{"compound": "LuLiCs2I6", "space_group": "P4/mmm", "system": "P4/mmm order with 33% unlike pairs", "method": "DD-r2SCANH", "theoretical electronic band gap [eV]": 3.5}
{"compound": "Ti2WZr2C5", "space_group": "R-3m", "method": "HSE12s", "theoretical electronic band gap [eV]": 0.0}
{"compound": "ordered Hg0.2Mg0.8Se0.4Te0.6", "space_group": "R3m", "method": "r2SCAN", "theoretical electronic band gap [eV]": 1.2}
{"compound": "chalcopyrite CGSe", "system": "+1.6% biaxial strain in the (110) plane", "measured": "unstrained CuGaSe2 (chalcopyrite, I-42d): band gap = 1.68 eV", "method": "r2SCAN", "theoretical electronic band gap [eV]": 0.5}
{"compound": "C6H3Cl3", "space_group": "C2/c", "system": "-2.4% biaxial strain in the (001) plane", "method": "r2SCAN+rVV10", "theoretical electronic band gap [eV]": 3.8}
{"compound": "CrMo6Ti", "space_group": "Cmmm", "method": "r2SCAN", "theoretical electronic band gap [eV]": 0.0}
{"compound": "CoAuCuBi3", "space_group": "P-3m1", "system": "on the lattice of CoAuCuSn3", "method": "PBEsol", "theoretical electronic band gap [eV]": 0.0}
{"compound": "Co5V4Sb5", "space_group": "I-4", "method": "OFR2", "theoretical electronic band gap [eV]": 0.8}
{"compound": "PbCuDy", "space_group": "P4/nmm", "method": "HISS", "theoretical electronic band gap [eV]": 0.0}
{"compound": "tetragonal yttrium dicarbide", "space_group": "I4/mmm", "system": "+3.6% shear strain between [100] and [001]", "measured": "unstrained YC2 (CaC2 type (C11a), body-centred tetragonal, I4/mmm): band gap = 0 eV (a metal, no gap)", "method": "HISS", "theoretical electronic band gap [eV]": 0.0}
{"compound": "WMnSrO6", "space_group": "P312", "method": "PBEsol", "theoretical electronic band gap [eV]": 1.6}
{"compound": "CBrN", "space_group": "Imm2", "method": "LDA", "theoretical electronic band gap [eV]": 4.7}
{"compound": "TiMn2Ag2Se6", "space_group": "P-31m", "method": "PBEsol", "theoretical electronic band gap [eV]": 0.0}
{"compound": "MoTiS2Se2", "space_group": "P3m1", "system": "+1.5% uniaxial strain along [11-20]", "method": "GFN1-xTB (tight binding)", "remark": "doubtful: it relaxed to a cell whose proportions differ from the given one's by over 8%", "theoretical electronic band gap [eV]": 0.1}
{"compound": "Sc2Ca3O6", "space_group": "I4/mmm", "system": "on the lattice of Sr3Sc2O6", "method": "SG4", "theoretical electronic band gap [eV]": 2.4}
{"compound": "PbIn3Ru2", "space_group": "Pmma", "method": "r2SCAN+SOC", "theoretical electronic band gap [eV]": 0.0}
{"compound": "MoO3", "space_group": "Cmcm", "system": "+1.6% biaxial strain in the (100) plane, other dimensions held", "measured": "unstrained MoO3 (α, orthorhombic, Pnma): optical gap = 3.1 eV (powder, 298 K, approximate, UV-Vis diffuse reflectance)", "method": "TASK", "theoretical electronic band gap [eV]": 0.5}
{"compound": "MoTiY2CSi2", "space_group": "Cm", "method": "r2SCAN", "theoretical electronic band gap [eV]": 0.0}
{"compound": "ordered PbSe0.5S1.5", "space_group": "Pma2", "method": "HSE06", "theoretical electronic band gap [eV]": 0.5}
{"compound": "CCl3F3Ge", "space_group": "C2/m", "system": "on the lattice of CCl3F3Si", "method": "HSE06+D3", "theoretical electronic band gap [eV]": 6.4}
{"compound": "Ni2Pt2Co3Mn", "space_group": "P-4m2", "system": "at 4 GPa", "method": "HISS", "theoretical electronic band gap [eV]": 0.0}
{"compound": "CrRuP2", "space_group": "Pmc2_1", "method": "PBEsol", "theoretical electronic band gap [eV]": 0.0}
{"compound": "HRhS2", "space_group": "Pmn2_1", "method": "evGW0@r2SCAN", "theoretical electronic band gap [eV]": 1.2}
{"compound": "Y2IrCo3", "space_group": "R-3m", "method": "PBEsol+DMFT", "theoretical electronic band gap [eV]": 0.0}